First-principles data

crystal; space group; case; functional; A_iso(¹³C) [MHz]; dipolar part of the ¹³C hyperfine interaction, (A∥ − A_iso)/2 [MHz]; net spin within the atom's Voronoi cell [electrons]
4H-silicon carbide; P63mc; beryllium–scandium defect pair (Be_Si–Sc_Si), 4H polytype, charge 0, spin 1/2, on the quasi-cubic site of Si and the quasi-cubic site of Si, about C1 symmetry, nucleus: C with 1 C at 1.50 Å, 2 Si at 1.90 to 1.91 Å and 1 Be at 1.91 Å, with the most spin; DD-PBE0 on HSE06 geometries; 15.4; 23.8; 0.247
cubic diamond (carbon); -; tungsten substitutional, charge +1, spin 1/2, about D2d symmetry, nucleus: C with 4 C at 1.52 to 1.54 Å, 5.06 Å from the atom with the most spin, mean of 8 alike; hybrid DFT (HSE06); 1.35; 0.17; 0.001